Calculated properties

When Sc on Mg's site next to interstitial H in MgO (Fm-3m) (charge +1, spin 1/2, about C3v symmetry, nucleus: Mg with 6 O at 2.08 to 2.11 Å, 3.38 Å from the atom with the most spin, mean of 3 alike) is calculated with PBEsol on HSE06 geometries (remark: this charge is never the stable one; the isotropic part lacks core polarization), the ²⁵Mg isotropic hyperfine coupling constant is -1.06 MHz and the anisotropic ²⁵Mg hyperfine coupling constant b (A∥ = a + 2b) is -0.19 MHz.